LiGaSe2 [I-42d] by TASK => hole mass (harmonic mean over directions) 0.579 m_e
Cs4ZnAsP [R3m] by LDA => hole mass (harmonic mean over directions) 0.914 m_e, energy of mixing from Cs4ZnAs2 and Cs4ZnP2 in the R-3m structure 0.697 meV/atom, shear modulus (Hill average) 6.68 GPa, Young's modulus (Hill average) 17.74 GPa, highest zone-centre vibration of the computed cell 404.9 cm⁻¹, Poisson's ratio (Hill average) 0.328
FrInTe2 [P63/mmc] by MS0 => hole mass (harmonic mean over directions) 0.504 m_e
CaIn2O4 [Cmcm] by r²SCAN (remark: doubtful) => hole mass (harmonic mean over directions) 1.313 m_e
NaScSTe [Cc] by r²SCAN => hole mass (harmonic mean over directions) 0.584 m_e
ZnSbO2I [P21/m] by mTASK (remark: doubtful) => hole mass (harmonic mean over directions) 1.029 m_e
Mg3Nb2O8 [C2/m] by HISS (remark: doubtful) => hole mass (harmonic mean over directions) 2.691 m_e
Mg3GeSe4 [I-42m] by rMS-RPBEl => hole mass (harmonic mean over directions) 0.822 m_e